Simulation summary

Crystal & Symmetry & Theory & Remark & Mean electron effective mass [electron masses] \\
\hline
Ge₄SSe₂Te & Pm, no. 6 & r²SCAN+rVV10 & doubtful & 0.29 \\